Calculated properties

| formula | symmetry | system | theory | remark | conduction band minimum below the vacuum level [eV] |
|---|---|---|---|---|---|
| dysprosium zirconium sulfide (Dy2ZrS5) | Pnma | (110) face, S termination above 2 S, from the bulk band edges | DFT-r2SCAN | 4f levels left out | 4.29 |
| barium magnesium bismuth antimonide (Ba2MgBiSb) | Cmc21 | (010) face, Ba termination above Bi, from the bulk band edges | DFT-HSE06 | - | 2.06 |
| FeSeS | Pmn21 | (010) surface, ending in Se over Fe, from the bulk band edges | DFT-HSE06 | - | 3.59 |
| calcium tin oxide (CaSn2O4) | Imma | (001) face, Sn2O4 termination above Sn, from the bulk band edges | DFT-r2SCAN | - | 3.28 |